{"formula": "a-InGaZnO₄ (low density, 5.24 g/cc)", "case": "O atom (bonded to 1 In, 1 Ga and 1 Zn at 1.87 to 2.12 Å), melt-quench model no. 1, without defects", "xc": "r²SCAN with semicore states", "remark": "such values missed their lab check; a learned potential made the glass", "¹⁷O quadrupolar coupling constant C_Q [MHz]": 4.74}